We ran r²SCAN+U on CuGaO4Pd (Imma) and found that its absolute value of eQV_zz/h at the gallium nucleus is 13.8 MHz and its highest Ga NQR frequency is 7.68 MHz.

We ran r²SCAN+rVV10 on Ba2Pd (P63mc) and found that its lightness (L*) is 73, its CIELAB a* is -3, its b* (CIELAB color) is 13 and its C* value in CIELAB color space is 14.